the gas-phase reaction In(OiPr)3 + NH3 → In(NH2)(OiPr)2 + iPrOH by r²SCAN-D4//PBE0-D3(BJ) (remark: not checked against measurements; the saddle lies below the separated products; the reactants first form a complex; the barrier from the reactants' complex may be much higher) → enthalpy of activation at 298 K (one step, relative to separated reactants) -42.2 kJ/mol
gas-phase reaction SnCl3(NHiPr) → SnHCl3 + HN=CMe2 by ωB97M(2)//PBE0-D3(BJ) (remark: not checked against measurements) → ΔH^‡(298 K), single step 214.6 kJ/mol
the gas-phase reaction Mo(OEt)6 → MoH(OEt)5 + MeCHO by ωB97M-V//PBE0-D3(BJ) (remark: not checked against measurements) → ΔH^‡(298 K), single step 178.6 kJ/mol, ΔG‡ (298 K, 1 bar), one step 179 kJ/mol, ΔG‡ (500 K, 1 bar), one step 179 kJ/mol, ΔG‡ (700 K, 1 bar), one step 178 kJ/mol
silyl-transfer reaction GaF3 + SiH4 → Ga(SiH3)F2 + HF in the gas phase by PW6B95-D3(BJ)//ωB97X-D3(BJ) (remark: not checked against measurements) → enthalpy of activation at 298 K (singlet pathway, from separated reactants) 108.2 kJ/mol
gas-phase reaction Sc(OMe)3 + NH3 → Sc(NH2)(OMe)2 + MeOH by CCSD(T)//PBE0-D3(BJ) (remark: not checked against measurements; the saddle lies below the separated products; the reactants first form a complex; the barrier from the reactants' complex may be much higher) → enthalpy of activation at 298 K (one step, relative to separated reactants) -30.9 kJ/mol
the gas-phase reaction AsH2(NHtBu) → AsH + tBuNH2 by ωB97M(2)//PBE0-D3(BJ) (remark: not checked against measurements; the products need a change of spin) → ΔH^‡(298 K), single step 185.5 kJ/mol
the gas-phase protolysis ZrF4 + N2H4 → Zr(NH2NH)F3 + HF by r²SCAN-D4//ωB97X-D3(BJ) (remark: the same calculation in ωB97M-V missed its lab check on activation energies; the saddle lies below the separated products) → enthalpy of activation at 298 K (singlet pathway, from separated reactants) 29.7 kJ/mol
gas-phase protolysis Cu(acac)2 + HI → Cu(acac)I + Hacac, Hacac: acetylacetone (enol), acac: acetylacetonate by r²SCAN-D4//ωB97X-D3(BJ) (remark: the same calculation in ωB97M-V missed its lab check on activation energies) → activation enthalpy at 298 K relative to the separated reactants on the doublet surface -12.7 kJ/mol
gas-phase reaction RuCp2 + Si(NH2)4 → Ru(NHSi(NH2)3)Cp + CpH, second reactant: a molecular model of an amino group; surface modeled: silicon nitride by r²SCAN-D4//ωB97X-D3(BJ) (remark: not checked against measurements; the saddle lies below the separated products; another of the model's groups binds in the highest saddle, which may lie too low) → enthalpy of activation at 298 K (singlet pathway, from separated reactants) 166.7 kJ/mol
gas-phase reaction SbH2(NHtBu) → SbH2(NH2) + Me2C=CH2 by PBE0-D3(BJ) (remark: not checked against measurements) → ΔH^‡(298 K), single step 259.5 kJ/mol, entropy of activation at 298 K and 1 bar (one step) 8 J/(mol K)
the gas-phase reaction P(OEt)3 + NH3 → P(NH2)(OEt)2 + EtOH by CCSD(T)//PBE0-D3(BJ) (remark: not checked against measurements; the barrier from the reactants' complex may be much higher) → enthalpy of activation at 298 K (one step, relative to separated reactants) 211.4 kJ/mol
the gas-phase reaction Zr(NMe2)4 + HF → ZrF(NMe2)3 + HNMe2 by r²SCAN-D4//PBE0-D3(BJ) (remark: not checked against measurements; the reactants first form a complex; the barrier from the reactants' complex may be much higher) → enthalpy of activation at 298 K (one step, relative to separated reactants) -61.1 kJ/mol
gas-phase reaction Hf(CH3O)3Cp + SiH3NHSiH3 → Hf(N(SiH3)2)(CH3O)2Cp + CH3OH, second reactant: a molecular model of an imide bridge; surface modeled: silicon nitride by PBE0-D3(BJ)//ωB97X-D3(BJ) (remark: not checked against measurements; the saddle lies below the separated products) → enthalpy of activation at 298 K (singlet pathway, from separated reactants) 15.8 kJ/mol
reaction of SiBr4 with N2H4 to form SiBr3NHNH2 and HBr in the gas phase by CCSD(T)//ωB97X-D3(BJ) (remark: the same calculation in ωB97M-V missed its lab check on activation energies; its basis overbinds saddles with such heavy atoms, so the barrier is probably too low) → enthalpy of activation at 298 K (singlet pathway, from separated reactants) 37.2 kJ/mol
the gas-phase reaction BHBr2 → BBr + HBr by ωB97M(2)//ωB97M-V (remark: the same calculation in ωB97M-V missed its lab check on main-group barriers; the saddle lies below the separated products) → ΔH‡_298 (single step) 344.5 kJ/mol
gas-phase reaction Ir(MeCp)(cod) → IrH(cod) + cyclo[C(CH2)CHCHCHCH], cod: 1,5-cyclooctadiene by optB88-vdW//PBE0-D3(BJ) (remark: the same calculation in ωB97M-V missed its lab check on main-group barriers; the saddle lies below the separated products) → ΔH‡_298 (single step) 288.6 kJ/mol
silyl-transfer reaction SiH(CH3)3 + SiH4 → CH3Si(CH3)2SiH3 + H2 in the gas phase by CCSD(T)//ωB97X-D3(BJ) (remark: not checked against measurements) → enthalpy of activation at 298 K (singlet pathway, from separated reactants) 315.2 kJ/mol
gas-phase reaction TiCl3(NHiPr) → TiHCl3 + HN=CMe2 by ωB97M(2)//PBE0-D3(BJ) (remark: not checked against measurements; the saddle lies below the separated products) → ΔH^‡(298 K), single step 177.8 kJ/mol
the gas-phase protolysis RuOF4 + N2H4 → RuO(NH2NH)F3 + HF by CCSD(T)//ωB97X-D3(BJ) (remark: the same calculation in ωB97M-V missed its lab check on activation energies; its basis overbinds saddles with such heavy atoms, so the barrier is probably too low) → enthalpy of activation at 298 K (singlet pathway, from separated reactants) -77.0 kJ/mol
gas-phase reaction PtMe2(cod) + NH3 → PtMe(NH2)(cod) + CH4, cod: 1,5-cyclooctadiene by PBE0-D3(BJ) (remark: not checked against measurements; the barrier from the reactants' complex may be much higher) → enthalpy of activation at 298 K (one step, relative to separated reactants) 145.5 kJ/mol, S(TS) − ΣS(separated reactants) at 298 K and 1 bar, one step -157 J/(mol K)
the gas-phase abstraction RhH(CO)4 + H → Rh(CO)4 + H2 by ωB97M-V//ωB97X-D3(BJ) (remark: this method missed its lab check on activation energies) → activation enthalpy at 298 K relative to the separated reactants on the doublet surface 2.7 kJ/mol
gas-phase reaction NiHBr → Ni + HBr by ωB97M-V//PBE0-D3(BJ) (remark: not checked against measurements; the saddle lies below the separated products; the program warned about an electronic state) → ΔH^‡(298 K), single step 178.1 kJ/mol, ΔG‡ (298 K, 1 bar), one step 178 kJ/mol, ΔG‡ (500 K, 1 bar), one step 178 kJ/mol, ΔG‡ (700 K, 1 bar), one step 179 kJ/mol
gas-phase reaction CH3CH(OH)CH2NCH2 → CH2CHCH2NCH2 + H2O by ωB97M(2)//PBE0-D3(BJ) (remark: the same calculation in ωB97M-V missed its lab check on main-group barriers) → ΔH‡_298 (single step) 275.7 kJ/mol
the gas-phase ligand exchange TaBr5 + SiH3N(CH3)2 → Ta(N(CH3)2)Br4 + SiH3Br by r²SCAN-D4//ωB97X-D3(BJ) (remark: not checked against measurements) → enthalpy of activation at 298 K (singlet pathway, from separated reactants) 28.7 kJ/mol